Simulation summary

Crystal	Symmetry	System	Functional	V/N [Å³/atom]
Ti<sub>2</sub>Zr<sub>2</sub>O	P4/mmm, No. 123	biaxially strained by -1.6% in the (110) plane	MACE-MPA-0 (machine-learned potential)	16.5
TaPd	P4/nmm, No. 129	-	DFT-PBEsol	16.1